Calculated properties

With DFT (r2SCAN), we obtain for tetragonal N₄Zr₅ (I4/m) a theoretical band gap of 0.0 eV.
Calculations on monoclinic Ag₂CdSSe₃Sn (Cm) with DFT (r2SCAN) yield a theoretical band gap of 0.3 eV.
Calculations on Ag2HgSiTe3Se (P1) with hybrid DFT (HSE06) yield a theoretical band gap of 1.6 eV.
With DD-r2SCANH, we obtain for epsilon-VO(PO4) (Cc) a theoretical band gap of 4.2 eV.
Calculations on monoclinic O₃Rb₂Te (C2/m) with PBE0 yield a theoretical band gap of 5.6 eV.
With evGW0, we obtain for hexagonal Ca₃O₅Si (P6₃mc) a theoretical band gap of 5.6 eV.
Calculations on Li2HfO3 (C2/c) with hybrid DFT (HSE06) yield a theoretical band gap of 6.0 eV.
Calculations on orthorhombic FGaO (Pmn2₁) with DFT (r2SCAN) yield a theoretical band gap of 2.9 eV.
With an optimally tuned hybrid with spin-orbit coupling, we obtain for α-F₄Zr a theoretical band gap of 10.1 eV.
With r2SCANh, we obtain for ferroelectric LiTaO3 (R3c) a theoretical band gap of 5.2 eV. Experiment gives it a band gap of 4.6 eV.
Calculations on Cd4Se3S (Pmn21) with hybrid DFT (HSE06) yield a theoretical band gap of 1.7 eV.
Calculations on rhombohedral PbSeSnTe (R3m) with QSGW yield a theoretical band gap of 0.5 eV.
With evGW0, we obtain for ZnIn2SnP4 (I-42m) a theoretical band gap of 1.6 eV.
With hybrid DFT (HSE06), we obtain for MgSc4S7 (Cm) a theoretical band gap of 1.4 eV.
Calculations on monoclinic O₉P₂Ti₂ (C2/m) with DD-r2SCANH yield a theoretical band gap of 5.2 eV.
Calculations on tetragonal GeS₄Zn₂ (I-42m) with B3LYP yield a theoretical band gap of 3.6 eV.